DFT results

1. IrZrLiGe in F-43m: hybrid DFT (HSE06) elastic stiffness constant C44 109.2 GPa, Poisson's ratio (Voigt–Reuss–Hill average) 0.290, polycrystalline longitudinal elastic wave velocity vl 5.248 km/s, speed of sound (shear waves, polycrystal) 2.854 km/s, θD from the mean sound velocity 383.3 K
2. Rb2Cs4PAs in P-6m2: PET-OMAD-S (machine-learned potential) G_VRH 5.17 GPa, isotropic Young's modulus in the Voigt–Reuss–Hill (VRH) scheme 13.41 GPa, elastic stiffness constant C11 18.16 GPa, elastic stiffness constant C12 10.35 GPa, elastic stiffness constant C13 4.45 GPa, elastic stiffness constant C33 23.88 GPa
3. NbAu3SeS2Te in Cm: HISS polycrystalline longitudinal elastic wave velocity vl 2.874 km/s, speed of sound (shear waves, polycrystal) 1.637 km/s, θD from the mean sound velocity 179.2 K
4. AlGa4PAs4 in R3m: GFN1-xTB (tight binding) bulk modulus B0 59 GPa
5. Cu2NiMo in P4mm: DFT (LDA) bulk modulus B0 235 GPa
6. ZnHgS2 in I-42d, at 4.5 GPa: DFT (LDA) (remark: without LO-TO splitting) highest Γ-point phonon frequency 388 cm-1
7. Ge3Si2C3 in Fmm2: BEEF-vdW enthalpy of formation 0.33 eV atom⁻¹
8. PdCs2H2 in I4/mmm: DFT (LDA) enthalpy of formation -0.44 eV atom⁻¹